amorphous InGaZnO4 cooled from the melt at 3 K/ps, O atom (bonded to 1 In, 1 Ga and 1 Zn; 3.68 Å from the defect) at an O vacancy (charge 0; the missing O was bonded to 1 In, 1 Ga and 1 Zn; nearest metals In at 1.7 Å, Zn at 2.0 Å, Ga at 2.1 Å, Zn at 2.8 Å and Ga at 3.1 Å); r2SCAN (remark: not checked against measurements; a learned potential made the glass; it may ionize in a larger cell; with the core hole its sign may differ); O 1s binding energy shift in the initial-state approximation, relative to the O mean in the pristine film: -0.04 eV; O 1s BE shift (initial state only, same atom, defective minus pristine): -0.07 eV